First-principles data

We ran PBEsol on Pd₂Co₃Fe (P3m1) (remark: without LO-TO splitting) and found that its highest zone-center phonon is 305 cm-1. When Ir₂LaMgGe₂ (P3̄m1) is calculated with PET-MAD-S 1.6 (machine-learned potential) (remark: without LO-TO splitting), the highest zone-center phonon is 318 cm-1.